Simulation summary

PBE+D3(BJ) gives a freestanding sheet of tin disulfide (bilayer, parallel stacking, S above subsurface S) an electron affinity of 5.26 eV.
PBE+D3(BJ) gives a freestanding sheet of InGaSSe (2L, parallel, top-layer Se over bottom-layer Ga) (remark: doubtful) an electron affinity of 4.69 eV.
HSE06@PBE gives a sheet of PbBr2 (two layers, parallel, Br over Br) an electron affinity of 4.00 eV.
DFT (LDA) predicts that a freestanding sheet of cadmium iodide has an electron affinity of 3.88 eV.
HSE06@PBE predicts that a sheet of PtO2 (two layers, turned 180°, O over O) has an electron affinity of 5.04 eV.
r2SCAN+rVV10 predicts that a freestanding sheet of Ge2Sb2S5 (2L, parallel, top-layer S over bottom-layer Sb) has an electron affinity of 4.78 eV.
SCAN gives a freestanding sheet of ScGaS3 (remark: doubtful) an electron affinity of 3.76 eV.
DFT (LDA) predicts that a freestanding sheet of cadmium bromide (2L, parallel, top-layer Br over bottom-layer Cd) has an electron affinity of 4.25 eV.
DFT (LDA) predicts that a freestanding sheet of tungsten disulfide has an electron affinity of 3.93 eV.
optB86b-vdW gives a freestanding sheet of WSTe (2L, parallel, top-layer S over bottom-layer W) (remark: doubtful) an electron affinity of 3.26 eV.
PBEsol+D3 gives a freestanding sheet of BiInSeTe2 (remark: doubtful) an electron affinity of 4.89 eV.
PBE+D3(BJ) predicts that a freestanding sheet of BiSbSe2Te (2L, θ = 180°, Se atop Te) has an electron affinity of 4.67 eV.
PBEsol+D3(BJ) gives a freestanding sheet of Sb2SeTe2 (2L, θ = 180°, Te atop Se) (remark: doubtful) an electron affinity of 4.82 eV.
PBE+D3(BJ) gives a freestanding sheet of Ga2SeS (2L, parallel, top-layer S over bottom-layer Ga) (remark: doubtful) an electron affinity of 3.74 eV.
DFT (PBE) gives a freestanding sheet of PtSSe (2L, parallel, top-layer S over bottom-layer Pt) (remark: doubtful) an electron affinity of 4.07 eV.
r2SCAN+D3(BJ) gives a freestanding sheet of lead iodide (bilayer, parallel stacking, I above subsurface I) an electron affinity of 3.73 eV.
DFT (LDA) predicts that a freestanding sheet of molybdenum disulfide (two monolayers stacked with a 180° twist, sulfur over hollow sites) has an electron affinity of 4.22 eV.
PBE+D3(BJ) gives a freestanding sheet of cadmium fluoride (2L, parallel, top-layer F over bottom-layer Cd) an electron affinity of 5.18 eV.
HSE06@PBE gives a freestanding sheet of WSeTe (2L, θ = 180°, Te atop Se) (remark: doubtful) an electron affinity of 4.12 eV.
DFT (LDA) predicts that a sheet of InGaSe2 (two layers, parallel, Se over In) (remark: doubtful) has an electron affinity of 4.86 eV.
rev-vdW-DF2 predicts that a freestanding sheet of GeBi2Te4 (bilayer, parallel stacking, Te above subsurface Te) has an electron affinity of 4.40 eV.
HSEsol predicts that a sheet of Bi2SeTe2 (two layers, parallel, Te over Te) (remark: doubtful) has an electron affinity of 5.26 eV.
PBE+D3(BJ) predicts that a sheet of PtSe2 (two layers, parallel, Se over a deeper Se) has an electron affinity of 4.58 eV.
DFT (LDA) predicts that a freestanding sheet of bismuth telluride (bilayer, one layer rotated by 180°, Te directly above Te) has an electron affinity of 4.58 eV.
PBE+D2 gives a freestanding sheet of molybdenum diselenide an electron affinity of 3.87 eV.
r2SCAN+D3(BJ) gives a freestanding sheet of Al2SeS (2L, parallel, top-layer Se over bottom-layer Al) an electron affinity of 3.94 eV.
DFT (r2SCAN) predicts that a freestanding sheet of molybdenum ditelluride (parallel-stacked bilayer with Te in the hollow position) (remark: doubtful) has an electron affinity of 3.81 eV.
rev-vdW-DF2 predicts that a sheet of InGaS2 (remark: doubtful) has an electron affinity of 4.85 eV.
HSE06@PBE gives a freestanding sheet of tin diselenide (bilayer, one layer rotated by 180°, Se directly above Se) an electron affinity of 5.17 eV.
rev-vdW-DF2 gives a freestanding sheet of zirconium disulfide (bilayer, parallel stacking, S above subsurface S) an electron affinity of 5.55 eV.
r2SCAN+D4 predicts that a sheet of In2SeS (two layers, parallel, Se over S) (remark: doubtful) has an electron affinity of 4.64 eV.
HSE03 gives a freestanding sheet of Sc2SeTe2 (2L, parallel, top-layer Te over bottom-layer Sc) (remark: doubtful) an electron affinity of 4.61 eV.